First-principles data

[r2SCAN meta-GGA] Pb3Sn2ZnTe6 (P4mm): atomic volume = 32.5 Å3/atom